Within r2SCAN+rVV10 with HSE06 band edges, MgBe2N2 (10-11) on top of InGaZnO4 (11-20) is found to have a valence band offset ΔE_v (positive if lower in InGaZnO4) of 1.77 eV and a conduction band offset ΔE_c (positive if lower in InGaZnO4) of 4.21 eV.

ZnAl2Se4 (100) on top of CsPbF3 (100) was studied in r2SCAN+rVV10 with HSE06 band edges, where its valence band offset ΔE_v (positive if lower in CsPbF3) equals -3.13 eV and its conduction band offset ΔE_c (positive if lower in CsPbF3) equals -2.67 eV.

NaF (100) on top of AgGaSe2 (110) was studied in r2SCAN+rVV10 with HSE06 band edges, where its valence band offset ΔE_v (positive if lower in AgGaSe2) equals -3.85 eV and its conduction band offset ΔE_c (positive if lower in AgGaSe2) equals 3.60 eV.

Within r2SCAN+rVV10 with HSE06 band edges, ZnSe (110) on top of MoO3 (100) is found to have a valence band offset ΔE_v (positive if lower in MoO3) of 2.63 eV and a conduction band offset ΔE_c (positive if lower in MoO3) of 1.76 eV.

Within r2SCAN+rVV10 with HSE06 band edges, TiO2 (100) (P4_2/mnm) on top of cubic HfO2 (110), lattice match 3 is found to have a valence band offset ΔE_v (positive if lower in HfO2) of 0.229 eV and a conduction band offset ΔE_c (positive if lower in HfO2) of -1.83 eV.

BiOCl (001) on top of Sm2O2S (0001), lattice match 2 was studied in r2SCAN+rVV10 with HSE06 band edges (remark: 4f levels left out), where its valence band offset ΔE_v (positive if lower in Sm2O2S) equals -2.45 eV and its conduction band offset ΔE_c (positive if lower in Sm2O2S) equals -3.02 eV.

Within r2SCAN+rVV10 with HSE06 band edges, MgCl2 (0001) on top of CoF2 (100) is found to have a valence band offset ΔE_v (positive if lower in CoF2) of -1.14 eV and a conduction band offset ΔE_c (positive if lower in CoF2) of 0.898 eV.

Within r2SCAN+rVV10 with HSE06 band edges, CaS (100) on top of cubic C (100) is found to have a valence band offset ΔE_v (positive if lower in C) of -1.04 eV and a conduction band offset ΔE_c (positive if lower in C) of -2.95 eV.

PbCl2 (100) on top of BeTe (100) was studied in r2SCAN+rVV10 with HSE06 band edges, where its valence band offset ΔE_v (positive if lower in BeTe) equals -2.20 eV and its conduction band offset ΔE_c (positive if lower in BeTe) equals -0.322 eV.

Within r2SCAN+rVV10 with HSE06 band edges, P21/c ZrO2(11-1) on Pnnm CaBr2(100) is found to have a valence band offset ΔE_v (positive if lower in CaBr2) of -1.05 eV and a conduction band offset ΔE_c (positive if lower in CaBr2) of -1.73 eV.

hexagonal BN (0001) on top of Sr2NBr (10-14) was studied in r2SCAN+rVV10 with HSE06 band edges, where its valence band offset ΔE_v (positive if lower in Sr2NBr) equals -3.50 eV and its conduction band offset ΔE_c (positive if lower in Sr2NBr) equals -0.857 eV.

KF (100) on top of LaOS (110) was studied in r2SCAN+rVV10 with HSE06 band edges, where its valence band offset ΔE_v (positive if lower in LaOS) equals -4.90 eV and its conduction band offset ΔE_c (positive if lower in LaOS) equals 0.988 eV.

Within r2SCAN+rVV10 with HSE06 band edges, Pm-3m ScF3(100) on Pm-3m KZnF3(100) is found to have a valence band offset ΔE_v (positive if lower in KZnF3) of -1.19 eV and a conduction band offset ΔE_c (positive if lower in KZnF3) of 1.22 eV.

Fm-3m NaI(110) on P-4m2 AlGaAs2(112) [zincblende (110)] was studied in r2SCAN+rVV10 with HSE06 band edges, where its valence band offset ΔE_v (positive if lower in AlGaAs2) equals -1.56 eV and its conduction band offset ΔE_c (positive if lower in AlGaAs2) equals 1.15 eV.

hexagonal BN (0001) on top of SrMg2Bi2 (10-11) was studied in r2SCAN+rVV10 with HSE06 band edges, where its valence band offset ΔE_v (positive if lower in SrMg2Bi2) equals -3.87 eV and its conduction band offset ΔE_c (positive if lower in SrMg2Bi2) equals 1.09 eV.

P63mc GaN(11-20) on I-42d CaGeN2(001) was studied in r2SCAN+rVV10 with HSE06 band edges, where its valence band offset ΔE_v (positive if lower in CaGeN2) equals 0.596 eV and its conduction band offset ΔE_c (positive if lower in CaGeN2) equals -0.214 eV.

Within r2SCAN+rVV10 with HSE06 band edges, TaON (100) on top of ferroelectric orthorhombic ZrO2 (100), lattice match 2 is found to have a valence band offset ΔE_v (positive if lower in ZrO2) of 1.07 eV and a conduction band offset ΔE_c (positive if lower in ZrO2) of -1.35 eV.

Within r2SCAN+rVV10 with HSE06 band edges, ZnTe (110) on top of RbTbSe2 (10-14) (remark: 4f levels left out) is found to have a valence band offset ΔE_v (positive if lower in RbTbSe2) of 0.525 eV and a conduction band offset ΔE_c (positive if lower in RbTbSe2) of 0.0202 eV.

Within r2SCAN+rVV10 with HSE06 band edges, Pb2ZrTiO6 (110) [perovskite (100)] on top of Ba2ZnAs2 (110) is found to have a valence band offset ΔE_v (positive if lower in Ba2ZnAs2) of -2.94 eV.

Within r2SCAN+rVV10 with HSE06 band edges, rhombohedral Ga2O3 (0001) on top of TeO3 (0001) is found to have a valence band offset ΔE_v (positive if lower in TeO3) of 0.363 eV and a conduction band offset ΔE_c (positive if lower in TeO3) of 1.85 eV.

CaSe (100) on top of AlInAs2 (001) [zincblende (100)] was studied in r2SCAN+rVV10 with HSE06 band edges, where its valence band offset ΔE_v (positive if lower in AlInAs2) equals -1.22 eV and its conduction band offset ΔE_c (positive if lower in AlInAs2) equals 0.232 eV.

P-3m1 MgCl2(0001) on Cmcm DyCl3(001), fit 2 was studied in r2SCAN+rVV10 with HSE06 band edges (remark: 4f levels left out), where its valence band offset ΔE_v (positive if lower in DyCl3) equals -0.253 eV and its conduction band offset ΔE_c (positive if lower in DyCl3) equals 1.96 eV.

Within r2SCAN+rVV10 with HSE06 band edges, SrTe (100) on top of monoclinic HfO2 (11-1) is found to have a valence band offset ΔE_v (positive if lower in HfO2) of 2.98 eV and a conduction band offset ΔE_c (positive if lower in HfO2) of -0.489 eV.

MgS (100) on top of SrMg2N2 (10-11) was studied in r2SCAN+rVV10 with HSE06 band edges, where its valence band offset ΔE_v (positive if lower in SrMg2N2) equals -1.40 eV and its conduction band offset ΔE_c (positive if lower in SrMg2N2) equals -0.510 eV.